Compound & Space group & Theory & Result \\
\hline
Zn$_{4}$KP$_{3}$ & R$\bar{3}$m & the study of doping limits (r²SCAN, against HSE06's band edges) & upper limit of the Fermi level under n-type doping, measured down from the CBM 0.40 eV; VBM-referenced Fermi energy at the hole-doping limit -0.42 eV \\
litharge (PbO) & - & r²SCAN+rVV10 & crystal elongation from the Wulff construction 1; flatness of the Wulff polyhedron 2.76; fraction of the Wulff shape covered by the predominant {hkl} family 57 %; mean specific surface energy of the Wulff polyhedron 0.36 J/m²; energy of formation of a 5 nm nanocrystal -1.200 eV per atom; ECS sphericity 0.75 \\